Calculated properties

formula  system  theory  remark  result
gas-phase dissociative ionization e⁻ + Si2 → Si⁺ + Si + 2 e⁻  parent molecule: disilicon  PBE0-D3(BJ)//ωB97X-D3(BJ)  not checked against measurements  reaction threshold energy from thermochemistry at 0 K 11.54 eV
wurtzite GaN  O–vacancy defect pair (ON–VGa), charge +1, spin 3/2, about Cs symmetry, nucleus: Ga with 4 N at 1.93 to 1.95 Å, 1.93 Å from the atom with the most spin  DFT-HSE06  a state with opposed spins is lower; the ground state is unsure; the isotropic part lacks core polarization  A_iso(⁶⁹Ga) -33.5 MHz; axial hyperfine coupling constant b of ⁶⁹Ga (with A∥ = a + 2b) 0.25 MHz